Compound  System  Method  Zero-point correction to the activation barrier (from the adsorbed state) [eV]  Zero-point correction to the transition-state energy (relative to the separated reactants) [eV]  Zero-point correction to the adsorption energy before reaction [eV]  Zero-point correction to the reaction energy (from the separated reactants to the separated products) [eV]
Si(100) (2×1) surface with two H per dimer, one on each dimer atom  reaction Si-H* + SiMe3(OMe) → Si-SiMe3* + MeOH (ligand exchange on a hydrogen-ended surface), 1.18 nm² cell  r2SCAN+rVV10  0.04  0.04  0.00  0.08
H-covered InP(001)-2×2  reaction Ga(C2H5)3(g) + H* → Ga(C2H5)2* + C2H6(g) (exchange with a surface group; the molecule's C atom bonds to the surface group's H atom, and the rest of the molecule stays on the surface) at a surface P atom, one H on each dimer, 1.39 nm² cell  r2SCAN+rVV10  -0.05  -0.05  -0.01  0.08